- alpha-quartz SiO2 [P3221], complex formed by substitutional tin on the silicon site and substitutional phosphorus on the silicon site, q = 0, point group C1: r2SCAN meta-GGA mean distance from P to 4 O neighbours (for the defect's P) 1.534 Å, net spin moment 1 μB